First-principles data

zinc-blende SiGe, W incorporated on the Si sublattice (W_Si), an ordered alloy, charge 0, spin 1, about Td symmetry | r²SCAN on HSE06 geometries | net spin on all the Ge atoms 0.07 electrons | net spin on all the Si atoms 0.24 electrons | net spin on all the W atoms 1.69 electrons
hexagonal lanthanum oxide [P-3m1, #164], Ge–vacancy defect pair (Ge_La–Vac_O), charge 0, spin 1/2, on the O site with 4 La at a mean 2.39 Å, about Cs symmetry | HSE06 hybrid DFT (remark: this charge is never the stable one) | net spin on all the Ge atoms 0.53 electrons | net spin on all the La atoms 0.19 electrons | net spin on all the O atoms 0.28 electrons
argutite (germanium dioxide), Sc incorporated on the Ge sublattice (Sc_Ge), charge 0, spin 1/2, about Cs symmetry | HSE06 hybrid DFT | net spin on all the Ge atoms -0.02 electrons | net spin on all the O atoms 1.03 electrons | net spin on all the Sc atoms -0.01 electrons
germanium, S–vacancy pair (S_Ge–Vac_Ge), at the measured lattice, charge +1, spin 1/2, about Cs symmetry | DD-PBE0 on HSE06 geometries (remark: probably depends on the cell's size; sensitive to the k-mesh) | net spin on all the Ge atoms 0.99 electrons | net spin on all the S atoms 0.01 electrons
c-indium oxide, Ge–Zn defect pair (Ge_In–Zn_In), charge +1, spin 1/2, on the In site with 6 O at a mean 2.18 Å and the In site with 6 O at a mean 2.19 Å, about C1 symmetry | HSE06 hybrid DFT (remark: a lower, rearranged state exists) | net spin on all the Ge atoms 0.00 electrons | net spin on all the In atoms -0.02 electrons | net spin on all the O atoms 1.02 electrons | net spin on all the Zn atoms 0.01 electrons
cubic yttrium oxide [Ia-3, #206], Ge–N defect pair (Ge_Y–N_O), charge +3, spin 1/2, on the Y site with 6 O at a mean 2.28 Å, about C1 symmetry | PBEsol on HSE06 geometries | net spin on all the Ge atoms 0.00 electrons | net spin on all the N atoms 0.66 electrons | net spin on all the O atoms 0.32 electrons | net spin on all the Y atoms 0.02 electrons
m-zirconia, Ge–Hf defect pair (Ge_Zr–Hf_Zr), charge +1, spin 1/2, about C1 symmetry | r²SCAN on HSE06 geometries | net spin on all the Ge atoms 0.00 electrons | net spin on all the Hf atoms -0.01 electrons | net spin on all the O atoms 1.04 electrons | net spin on all the Zr atoms -0.02 electrons